PBEsol predicts that the band of the umbrella of BH3 bonded to Si (one mode per cell) at the reacting site after the step B2H6(g) → BH3* + BH3(g) (at an adatom and the nearest rest atom (bare Si and bare Si)) on clean Si(111)-2×2 with adatoms (1.5 nm² surface cell) (remark: not checked against measurements; the product may have lower forms) has an absolute IR intensity A per cell (E-field perpendicular to the surface) of 31 km/mol.
PBEsol gives the band of the Si-O stretch of OH bonded to Mo and Si (mixed with the motion of the slab's own bonds; one mode per cell) at the reacting site after the step Mo(CO)6 → Mo(CO)5* + CO on α-cristobalite SiO2(101) slab bearing 4.9 single silanols (≡Si-OH) per square nanometer of surface (1.6 nm² surface cell) (remark: not checked against measurements; the product may have lower forms) an absolute IR intensity A per cell (E-field perpendicular to the surface) of 140 km/mol.